We ran HSE06 on In4GaP3As2 (Imm2) and found that its calculated band gap is 1.0 eV. We ran HSE06+D3(BJ) on NbSe2IBr (P-1) and found that its calculated band gap is 1.7 eV. When KNaSnF6 (P312) is calculated with r2SCAN+SOC, the calculated band gap is 6.5 eV. When CsCl-type YZn (under 0.5 GPa pressure) is calculated with LDA, the calculated band gap is 0.0 eV. When YZn (Pm-3m) at ambient pressure is measured, the band gap is 0 eV (a metal, no gap). We ran HISS on In2AlN3 (Pm) and found that its calculated band gap is 2.3 eV. We ran r2SCAN+rVV10 on Hf3SnSe5Te3 (P3m1) and found that its calculated band gap is 0.0 eV. We ran HSE06 on ScBi3S6 (R-3) and found that its calculated band gap is 2.4 eV. When Li4AgCl5 (R3m) is calculated with LDA, the calculated band gap is 2.5 eV.